{"formula": "InSiTe3", "sg": "No. 162", "xc": "HSE03", "energy at which optical absorption first reaches 10 per micrometre [eV]": 1.720, "R(589 nm) [%]": 35.88, "refractive index at a wavelength of 589 nm": 3.774, "extinction coefficient k at 589 nm": 0.868, "refractive index at a wavelength of 193 nm": 1.561, "extinction coefficient k at 193 nm": 2.659}
{"formula": "CaCd3O4", "sg": "No. 65", "xc": "MACE-MPA-0 (machine-learned potential)", "arithmetic mean of the Voigt and Reuss shear moduli [GPa]": 44.68, "E_Hill [GPa]": 118.5, "Poisson's ratio from the Hill-averaged bulk and shear moduli": 0.326, "speed of sound (longitudinal, polycrystalline) [km s⁻¹]": 5.087, "vt (polycrystal) [km s⁻¹]": 2.583, "Debye characteristic temperature from elastic data [K]": 360.4}
{"formula": "Fe8Co4GaGe3", "sg": "P-43m", "xc": "HSE06", "atomic volume [Å³/atom]": 12.2}
{"formula": "AuSr2P", "sg": "No. 160", "case": "lattice parameters set to Ba2AuP values", "xc": "PET-OMat-S (machine-learned potential)", "arithmetic mean of the Voigt and Reuss shear moduli [GPa]": 6.64, "E_Hill [GPa]": 17.33, "C11 [GPa]": 40.29, "C12 [GPa]": 12.82, "C13 [GPa]": 1.49, "C33 [GPa]": 26.83}
{"formula": "CdMgSe2", "sg": "Cmc21", "xc": "HSE06", "calculated min. direct gap [eV]": 1.462}
{"formula": "MnAl", "sg": "P4/mmm", "case": "+3% uniaxial strain along [110], other dimensions held", "xc": "GGA-PBEsol", "net spin moment [μB/atom]": 1.15}
{"formula": "Ga2InBSb4", "sg": "No. 115", "xc": "MS1", "E_f [eV per atom]": 0.13}
{"formula": "C2N2", "sg": "No. 61", "case": "+2% equibiaxial strain in (001), other strain components zero", "xc": "r²SCAN+D4", "calculated min. direct gap [eV]": 5.196}
{"formula": "Li3SbO4", "sg": "No. 139", "xc": "HSE06", "calculated energy band gap [eV]": 3.71}
{"formula": "Ag2Sb2MnSe6", "sg": "No. 15", "xc": "MACE-MPA-0 (machine-learned potential)", "compression modulus [GPa]": 23}
{"formula": "NbSnPtS6", "sg": "P3m1", "case": "+3.38% shear strain between [1-100] and [11-20]", "xc": "r²SCAN+rVV10", "average nearest-neighbor distance [Å]": 2.464, "min. Sn–1NN distance [Å]": 2.519, "longest Sn–neighbour distance in the first coordination sphere [Å]": 2.557}
{"formula": "NiGeO3", "sg": "No. 148", "case": "R-3 atomic arrangement with 62% mixed pairs", "xc": "GGA-PBEsol", "remark": "not the ground state", "arithmetic mean of the Voigt and Reuss shear moduli [GPa]": 73.55, "E_Hill [GPa]": 195.7, "C11 [GPa]": 310.2, "C12 [GPa]": 169.7, "C13 [GPa]": 127.5, "C33 [GPa]": 272.1}
{"formula": "Au4SeS", "sg": "No. 166", "xc": "GGA-PBEsol", "E_f [eV per atom]": 0.21}
{"formula": "Pt4S5Te3", "sg": "Pm", "xc": "HSE06+D3(BJ)", "DOS within ~0.4 eV of EF [states/eV per atom]": 0.140}
{"formula": "C6H18Cr2N12", "sg": "No. 148", "case": "pressure: 4 GPa", "xc": "HSE06", "calculated energy band gap [eV]": 4.41}
{"formula": "Ti2TaS2Se4", "sg": "P3m1", "case": "on the lattice of Ti2VS2Se4", "xc": "HSE06+D3(BJ)", "DOS within ~0.2 eV of EF [states/eV per atom]": 0.200}